- wurtzite-structured Ga0.67Sc0.33N(0001) thin film with hafnium (0001) top and bottom electrodes shorted together, 8 cation layers thick, ordered alloy with zigzag minority-cation chains, hcp Hf strained to match the film, single domain: HSE06 band edges on the r2SCAN+rVV10 line-up (remark: this method missed its lab check; an interface reacted; rough, as the potential in the film isn't linear) conduction-band offset from the electrode Fermi level (P away from the interface) 1.16 eV, electron Schottky barrier height with polarization pointing toward the interface 1.61 eV, hole Schottky barrier height with polarization pointing away from the interface 3.09 eV, hole Schottky barrier height with polarization pointing toward the interface 2.64 eV